r2SCAN meta-GGA run on Sr₂CeNb₂N₆ in I4/mmm, tetragonal finished: density = 5.92 g/cm^3, energy relative to competing phases = -80 meV atom⁻¹, energy of cohesion = 5.92 eV atom⁻¹
G₀W₀@HSE06 run on Hg₃S₂F₂ in I2₁3, cubic finished: min. Eg^dir (G0W0, HSE06 start) = 4.00 eV, G0W0 offset of the lowest direct gap above the band gap (HSE06 starting point) = 0.09 eV